DFT results

compound; symmetry; functional; cell volume per atom [Å^3/atom]
Ba3SiS; Cmcm; r2SCAN+rVV10; 37.8
Cs8AuTl6In5; R-3; r2SCAN+rVV10; 43.1
Sc6Si; Cmcm; r²SCAN; 23.5
Ti3MoN5; P21; r²SCAN; 10.2
CBi2; P-3; r2SCAN+rVV10; 27.2
SnGeSiS6; P21/c; r2SCAN+rVV10; 23.4
ordered In0.5Ga1.5Se3; P31; r2SCAN+rVV10; 25.8
Gd2NiO4; I4/mmm; r2SCAN+U; 12.3